Re_i migration in Ta4N5 (I4/m, tetragonal) was studied in r²SCAN, where its Bader charge on Re in the most stable configuration equals 1.01 e, its μ(Re) in the lowest-energy state equals 0 Bohr magnetons, its defect relaxation volume in the ground state equals 6.1 Å3 and its minimum Re-N distance in the ground state equals 2.15 Å.

Within r²SCAN, Re_Ni substitutional defect in amorphous Ni50Zr50 (avg. over sites) (remark: a learned potential made the glass) is found to have a QB(Re) of -2.06 e, a volume assigned to rhenium by Bader partitioning of the charge density of 25.8 Å3, a magnetic moment of Re of 0 Bohr magnetons and a d_min(Re–X), X = any neighbouring atom of 2.55 Å.